Q: What does r2SCAN meta-GGA give for a substitutional nitrogen impurity (N_O) in an amorphous oxide of In and Zn in the atomic ratio 1:1 (charge 0, with N bonded to Zn at 1.93 Å, In at 2.12 Å, In at 2.14 Å, In at 2.61 Å) (remark: a learned potential made the glass)?
A: The Bader charge of that N is -1.17 e.

Task: estimate the r2SCAN meta-GGA result for an O atom (neighbours Ga at 1.88 Å (which has 4 O), In at 2.12 Å (5 O), In at 2.20 Å (5 O), In at 2.51 Å (5 O); 2.2 Å from the defect) at an O vacancy holding one H (charge +1; as H on metal; the missing O was bonded to 2 In and 1 Ga; nearest metals Ga at 1.8 Å, In at 2.3 Å, In at 2.4 Å, Ga at 3.3 Å and Zn at 3.4 Å) in amorphous InGaZnO4 with a low mass density of 4.75 g cm⁻³ (remark: such values missed their lab check; a learned potential made the glass).
Answer: quadrupole coupling C_Q of ¹⁷O 2.81 MHz and field-gradient asymmetry η 0.30

Q: What does HSE06 on r2SCAN geometries give for a Zn atom (bonded to 4 O and 1 H; to 4 O without the defect; 1.83 Å from the defect) at interstitial H (charge -1; as H on metal; nearest metals Zn at 1.6 Å, Zn at 1.8 Å, Zn at 1.8 Å, Zn at 2.5 Å and Zn at 3.3 Å) in amorphous InZnO_x (In/Zn = 1/3) (remark: such values missed their lab check; a learned potential made the glass; usually not the lowest form at this charge)?
A: The quadrupole coupling C_Q of ⁶⁷Zn is 10.5 MHz.

Q: What does r2SCAN meta-GGA give for slip by 1/6[11-2] on the (111) plane in cubic CdS (space group F-43m, No. 216) (glide-set plane neighbouring an intrinsic fault, as for twin growth)?
A: The slip vector length is 2.400 Å.

Task: estimate the HSE06 ΔSCF on r2SCAN+rVV10 geometries result for an Al atom (bonded to 3 N, and to N of the surface) of intact adsorbed Al(NMe2)3 on β-Si3N4(0001) (6.0 NH2/nm², 6.0 NH/nm²) (at a coverage of 0.67/nm²) (remark: not checked against measurements).
Answer: core-level Al 2p3/2 binding-energy shift (relative to Al bonded to 3 N in gaseous Al(NMe2)3) -2.13 eV

Task: estimate the r2SCAN meta-GGA result for an O atom (bonded to 2 Ga and 1 Zn; 3.42 Å from the defect) at interstitial H (charge -1; as H on metal; nearest metals Ga at 1.7 Å, Ga at 1.8 Å, Ga at 3.2 Å, Ga at 3.3 Å and Ga at 3.6 Å) in amorphous GaZnO_x (Ga/Zn = 2/1) (remark: such values missed their lab check; a learned potential made the glass; usually not the lowest form at this charge; includes a lasting rearrangement of the glass).
Answer: quadrupole coupling C_Q of ¹⁷O 4.15 MHz and field-gradient asymmetry η 0.09

Q: What does rev-vdW-DF2 give for an ordered monolayer of the alcohol C12H26O (R-OH → RO* + H*, R = dodecyl, H* on a surface anion) on HfO2(-111) (monoclinic, clean surface) (2.29 molecules/nm², 1 per cell) (remark: this kind of calculation missed its lab check)?
A: The monolayer thickness (from the uncoated surface's top atom to the molecules', not counting H) is 7.4 Å.

Task: estimate the optB86b-vdW on r2SCAN geometries result for W(Al) in tetragonal TiAl3 (space group I4/mmm, No. 139) (lowest-energy inequivalent site) (remark: not checked against measurements).
Answer: solution energy (against bulk W and bulk Al) 1.24 eV

Q: What does harmonic transition-state theory on RPBE//rev-vdW-DF2 give for cleavage of hydrogen from surface-bound H2O, with OH and H both staying adsorbed, on Mo3Si(110) terminated by silicon?
A: The log10 of the forward rate constant in s⁻¹ (200 °C) is 4.3, the log10 of the forward rate constant in s⁻¹ (300 °C) is 5.7, the log10 of the forward rate constant in s⁻¹ (400 °C) is 6.7, the log10 of the backward rate constant in s⁻¹ (300 °C, per site at unit coverages) is 2.6 and the log10 of the reaction probability per collision from the gas (300 °C) is -8.6.

Q: What does LAK on r2SCAN geometries give for an In atom (bonded to 5 O at 2.03 to 2.31 Å) in amorphous In-Ga-Zn-O (In:Ga:Zn = 2:1:1) (non-defective cell, melt-quench realization 1) (remark: such values missed their lab check, which had only other elements; a learned potential made the glass)?
A: The quadrupole coupling C_Q of ¹¹⁵In is -117 MHz.

Q: What does rev-vdW-DF2//PBE0-D3(BJ) give for the gas-phase reaction Ru(tmm)(CO)3 → Ru(CO)3 + tmm (tmm: trimethylenemethane) (remark: not checked against measurements; a species has a lower, rearranged form)?
A: The reaction enthalpy at 298 K is 428.9 kJ/mol.

Task: estimate the optB88-vdW//rev-vdW-DF2 result for SiN(C(CH3)(NCH3))(CH3) on a (111)-oriented Cu surface (remark: the same calculation in rev-vdW-DF2 missed its lab check).
Answer: formation energy (against CH4(g), NH3(g), SiH4(g) and H2(g)) 3.53 eV

Q: What does rev-vdW-DF2//r2SCAN+rVV10 give for the reaction SiH2Cl* → SiHCl* + H* (decomposition of an adsorbed fragment; the group's H moves to a surface Si atom that is two bonds from its site, and its Si atom bonds to a surface Si atom that is two bonds from its site) at the two atoms of one dimer (Si-SiH2Cl and Si-Cl) on otherwise clean Si(001)-2x1 strained in plane by −3.0% (in-plane supercell area 2.22 nm²) (remark: not checked against measurements)?
A: The reaction energy (to the product, at the best site found) is -0.75 eV.

Task: estimate the r2SCAN molecular dynamics result for a recoil event initiated on the silicon sublattice of cubic ordered Si0.5Ge0.5 (space group F-43m, No. 216) (PKA coordinated by 4 Ge, 144-atom supercell, 0 K, recoil direction [-1 -0.72 0.65], 11° from the direction to a bonded neighbor, impact parameter 0.5 Å with the Ge atom 2.4 Å ahead, single trajectory, PKA energy 20.6 eV).
Answer: distance of the struck atom from its site (at 413.69 fs) 1.88 Å and distance of the struck atom from its site (at 621.56 fs) 2.31 Å

Task: estimate the r2SCAN+rVV10 result for Al0.75Sc0.25N (wurtzite), Ga content 8.33% of cation sites ((0001) film, -1% epitaxial strain, one Al32Sc12Ga4N48 SQS supercell).
Answer: volume per cation site 22.38 Å³, c/a ratio 1.590, mean internal parameter u 0.3852 and mean in-plane stress (positive if tensile) -3.6 GPa

Task: estimate the HSE06 ΔSCF on r2SCAN geometries result for an In atom (neighbours O at 2.10, 2.14, 2.19, 2.20, 2.22 and 2.30 Å; nearest metal Zn at 2.96 Å) in amorphous In-Ga-Zn-O (In:Ga:Zn = 1:1:2) (non-defective cell, melt-quench realization 1) (remark: not checked against measurements; a learned potential made the glass).
Answer: core-level In 3d binding-energy shift (relative to its element's mean in the defect-free film) -0.32 eV